First-principles data

ZrO₂, polar orthorhombic Pca21 structure, O sublattice 1.56% vacant with no charge compensation, single-domain (001)-oriented film, -2% biaxial strain, Zr₃₂O₆₃ supercell, axis 1 along the long axis, axis 3 along the polarization referenced to fluorite | DFT-PBEsol (remark: not checked against measurements) | elastic tensor component C44: 84 GPa | elastic tensor component C55: 95 GPa | elastic tensor component C66: 139 GPa
Al,Si-codoped polar orthorhombic (Pca2_1) Hf₀.₅Zr₀.₅O₂ with Al on 12.5% and Si on 6.25% of the cation sites and compensating vacancies on 3.12% of the O sites, zero stress, single Hf₁₃Zr₁₃Al₄Si₂O₆₂ SQS, single domain, axis 1 ∥ long axis, axis 3 ∥ P (fluorite reference) | DFT-r2SCAN (remark: not checked against measurements; the polar phase is strongly distorted) | elastic tensor component C44: 61 GPa | elastic tensor component C55: 24 GPa | elastic tensor component C66: 74 GPa
ZrO₂:La (Pca2₁, 6.25% cation-site substitution, 1.56% of O sites vacant for charge balance), (111) film, -1% biaxial strain, Zr₃₀La₂O₆₃ SQS cell, single domain, axis 1 = long axis, axis 3 ∥ P (fluorite reference) | DFT-r2SCAN (remark: not checked against measurements) | elastic tensor component C44: 82 GPa | elastic tensor component C55: 72 GPa | elastic tensor component C66: 105 GPa
Pca2₁ ZrO₂ with La on 3.12% and Ta on 3.12% of the cation sites, zero stress, single Zr₃₀LaTaO₆₄ SQS, single domain, axis 1 ∥ long axis, axis 3 ∥ P (fluorite reference) | DFT-PBEsol (remark: not checked against measurements) | elastic tensor component C44: 80 GPa | elastic tensor component C55: 80 GPa | elastic tensor component C66: 116 GPa
polar orthorhombic (Pca21) HfO2 with Gd on 12.5% of the cation sites and Nb on 12.5% of the cation sites, stress-free, one quasi-random Hf24Gd4Nb4O64 cell, single domain, axis 1 the long one and 3 along the polarization as counted from fluorite | r2SCAN+rVV10 (remark: not checked against measurements) | elastic tensor component C44: 88 GPa | elastic tensor component C55: 84 GPa | elastic tensor component C66: 126 GPa
cation–anion codoped Pca2₁ Hf₀.₅Zr₀.₅O₂ (Al on 3.12% of cation sites, F on 1.56% of anion sites), zero stress, single Zr₁₆Hf₁₅AlO₆₃F SQS, single domain, axis 1 ∥ long axis, axis 3 ∥ P (fluorite reference) | DFT (LDA) (remark: not checked against measurements) | elastic tensor component C44: 88 GPa | elastic tensor component C55: 91 GPa | elastic tensor component C66: 129 GPa
polar o-phase of Hf₀.₅Zr₀.₅O₂ (Pca2₁), (101) film, 0% biaxial strain, Hf₁₆Zr₁₆O₆₄ SQS cell, single domain, axis 1 = long axis, axis 3 ∥ P (fluorite reference) | r2SCAN+rVV10 (remark: not checked against measurements) | elastic tensor component C44: 94 GPa | elastic tensor component C55: 95 GPa | elastic tensor component C66: 135 GPa
polar orthorhombic (Pca21) HfO2 with N on 1.56% of the anion sites and F on 1.56% of the anion sites, zero stress, Hf₃₂O₆₂NF supercell, single domain, axis 1 ∥ long axis, axis 3 ∥ P (fluorite reference) | DFT-HSE06 (remark: not checked against measurements) | elastic tensor component C44: 98 GPa | elastic tensor component C55: 91 GPa | elastic tensor component C66: 133 GPa
Hf₀.₅Zr₀.₅O₂:Er (Pca2₁, 6.25% cation-site substitution, 1.56% of O sites vacant for charge balance), (111) film, +2% biaxial strain, Hf₁₅Zr₁₅Er₂O₆₃ SQS cell, single domain, axis 1 = long axis, axis 3 ∥ P (fluorite reference) | DFT-PBEsol (remark: not checked against measurements) | elastic tensor component C44: 73 GPa | elastic tensor component C55: 54 GPa | elastic tensor component C66: 94 GPa
ZrO₂:Gd (Pca2₁, 6.25% cation-site substitution, 1.56% of O sites vacant for charge balance), (001) film, +2% biaxial strain, Zr₃₀Gd₂O₆₃ SQS cell, single domain, axis 1 = long axis, axis 3 ∥ P (fluorite reference) | r2SCAN+rVV10 (remark: not checked against measurements) | elastic tensor component C44: 73 GPa | elastic tensor component C55: 62 GPa | elastic tensor component C66: 90 GPa
Hf₀.₅Zr₀.₅O₂:Zn (Pca2₁, 3.12% cation-site substitution, 1.56% of O sites vacant for charge balance), (001) film, +2% biaxial strain, Zr₁₆Hf₁₅ZnO₆₃ SQS cell, single domain, axis 1 = long axis, axis 3 ∥ P (fluorite reference) | r2SCAN+rVV10 (remark: not checked against measurements) | elastic tensor component C44: 79 GPa | elastic tensor component C55: 67 GPa | elastic tensor component C66: 99 GPa
Hf₀.₅Zr₀.₅O₂:Yb (Pca2₁, 12.5% cation-site substitution, 3.12% of O sites vacant for charge balance), zero stress, single Hf₁₄Zr₁₄Yb₄O₆₂ SQS, single domain, axis 1 ∥ long axis, axis 3 ∥ P (fluorite reference) | DFT-PBEsol (remark: not checked against measurements) | elastic tensor component C44: 69 GPa | elastic tensor component C55: 59 GPa | elastic tensor component C66: 94 GPa
Pca2₁ Hf₀.₅Zr₀.₅O₂ with Gd on 3.12% and Ta on 3.12% of the cation sites, zero stress, single Hf₁₅Zr₁₅GdTaO₆₄ SQS, single domain, axis 1 ∥ long axis, axis 3 ∥ P (fluorite reference) | r2SCAN+rVV10 (remark: not checked against measurements) | elastic tensor component C44: 92 GPa | elastic tensor component C55: 92 GPa | elastic tensor component C66: 132 GPa
Hf₀.₅Zr₀.₅O₂:La (Pca2₁, 6.25% cation-site substitution, 1.56% of O sites vacant for charge balance), (001) film, +2% biaxial strain, Hf₁₅Zr₁₅La₂O₆₃ SQS cell, single domain, axis 1 = long axis, axis 3 ∥ P (fluorite reference) | DFT-r2SCAN (remark: not checked against measurements) | elastic tensor component C44: 78 GPa | elastic tensor component C55: 46 GPa | elastic tensor component C66: 82 GPa
polar o-phase of HfO₂ (Pca2_1) with Sn substituting 3.12% of the cations and 1.56% of the O sites left vacant without charge compensation, zero stress, single Hf₃₁SnO₆₃ SQS, single domain, axis 1 ∥ long axis, axis 3 ∥ P (fluorite reference) | DFT (LDA) (remark: not checked against measurements) | elastic tensor component C44: 91 GPa | elastic tensor component C55: 95 GPa | elastic tensor component C66: 132 GPa
La,Ce-codoped polar orthorhombic (Pca2_1) HfO₂ with La on 12.5% and Ce on 6.25% of the cation sites and compensating vacancies on 3.12% of the O sites, zero stress, single Hf₂₆La₄Ce₂O₆₂ SQS, single domain, axis 1 ∥ long axis, axis 3 ∥ P (fluorite reference) | DFT (LDA) (remark: not checked against measurements; the polar phase is strongly distorted) | elastic tensor component C44: 78 GPa | elastic tensor component C55: 68 GPa | elastic tensor component C66: 90 GPa
Hf₀.₅Zr₀.₅O₂:Y (Pca2₁, 6.25% cation-site substitution, 1.56% of O sites vacant for charge balance), (001) film, +3% biaxial strain, Hf₁₅Zr₁₅Y₂O₆₃ SQS cell, single domain, axis 1 = long axis, axis 3 ∥ P (fluorite reference) | DFT (LDA) (remark: not checked against measurements) | elastic tensor component C44: 79 GPa | elastic tensor component C55: 62 GPa | elastic tensor component C66: 92 GPa
Pca2₁ ZrO₂ with Ba on 3.12% and Nb on 6.25% of the cation sites, zero stress, single Zr₂₉Nb₂BaO₆₄ SQS, single domain, axis 1 ∥ long axis, axis 3 ∥ P (fluorite reference) | DFT-HSE06 (remark: not checked against measurements) | elastic tensor component C44: 82 GPa | elastic tensor component C55: 72 GPa | elastic tensor component C66: 110 GPa
Pca2₁ HfO₂ with Y on 6.25% and Ta on 6.25% of the cation sites, (001) film, +2% biaxial strain, Hf₂₈Y₂Ta₂O₆₄ SQS cell, single domain, axis 1 = long axis, axis 3 ∥ P (fluorite reference) | DFT-PBEsol (remark: not checked against measurements) | elastic tensor component C44: 84 GPa | elastic tensor component C55: 68 GPa | elastic tensor component C66: 105 GPa
cation–anion codoped Pca2₁ HfO₂ (Nb on 6.25% of cation sites, N on 3.12% of anion sites), zero stress, single Hf₃₀Nb₂O₆₂N₂ SQS, single domain, axis 1 ∥ long axis, axis 3 ∥ P (fluorite reference) | DFT-HSE06 (remark: not checked against measurements) | elastic tensor component C44: 98 GPa | elastic tensor component C55: 88 GPa | elastic tensor component C66: 131 GPa
polar orthorhombic (Pca21) HfO₂ with Ce on 12.5% of the cation sites, (001) film, +2% biaxial strain, Hf₂₈Ce₄O₆₄ SQS cell, single domain, axis 1 = long axis, axis 3 ∥ P (fluorite reference) | DFT-r2SCAN (remark: not checked against measurements) | elastic tensor component C44: 83 GPa | elastic tensor component C55: 52 GPa | elastic tensor component C66: 92 GPa
HfO₂:Nd (Pca2₁, 6.25% cation-site substitution, 1.56% of O sites vacant for charge balance), (111) film, 0% biaxial strain, Hf₃₀Nd₂O₆₃ SQS cell, single domain, axis 1 = long axis, axis 3 ∥ P (fluorite reference) | DFT-r2SCAN (remark: not checked against measurements) | elastic tensor component C44: 90 GPa | elastic tensor component C55: 79 GPa | elastic tensor component C66: 117 GPa
Y,Gd-codoped polar orthorhombic (Pca2_1) ZrO₂ with Y on 6.25% and Gd on 6.25% of the cation sites and compensating vacancies on 3.12% of the O sites, zero stress, single Zr₂₈Y₂Gd₂O₆₂ SQS, single domain, axis 1 ∥ long axis, axis 3 ∥ P (fluorite reference) | r2SCAN+rVV10 (remark: not checked against measurements; a more distorted form of the stress-free polar phase is lower) | elastic tensor component C44: 70 GPa | elastic tensor component C55: 66 GPa | elastic tensor component C66: 98 GPa
La,Ge-codoped polar orthorhombic (Pca2_1) Hf₀.₅Zr₀.₅O₂ with La on 6.25% and Ge on 3.12% of the cation sites and compensating vacancies on 1.56% of the O sites, zero stress, single Zr₁₅Hf₁₄La₂GeO₆₃ SQS, single domain, axis 1 ∥ long axis, axis 3 ∥ P (fluorite reference) | DFT (LDA) (remark: not checked against measurements) | elastic tensor component C44: 77 GPa | elastic tensor component C55: 75 GPa | elastic tensor component C66: 109 GPa